- InZnAgPd (F4̄3m, no. 216): PET-OMat-S (machine-learned potential) lowest zone-centre optic mode frequency (negative when imaginary) 86.68 cm⁻¹
- ScAlGe (P4/nmm), (100) surface, 11.6 Å film: BEEF-vdW density of states within about 0.2 eV of the Fermi energy 0.562 states/eV per atom
- PtZrSSe₃ (Pm, no. 6), 2D sheet, 1 layer: r2SCAN+D3(BJ) E_form -0.88 eV atom⁻¹
- D022 VPt3 (I4/mmm), Hf substituting for V, 1 in 9: r2SCAN substitution energy -1.88 eV
- Cr2AgS4 (I41/amd), neutral S-on-Cr antisite, 28-atom cell: PBEsol+DMFT largest local d moment surviving at long times in the paramagnet 3.071 Bohr magnetons, largest instantaneous d-electron local moment 3.307 Bohr magnetons
- H₃CdSI₃ (P1, no. 1), 2D sheet, 4 layers: GAM (remark: doubtful) ionization potential (IP) 4.42 eV
- Pt₄Rh₄Ru, (100)-cut slab, about 8 Å thick (on the ordered crystal's own axes): HSE06 workfunction 4.53 eV
- MgGa2SnAs4 (I-42m), Hg substituting for Ga, 1 in 10: PBEsol computed largest spacing between adjacent energy levels near the Fermi level 0.239 eV, computed ε(lowest unoccupied) − ε(highest occupied) 0.000 eV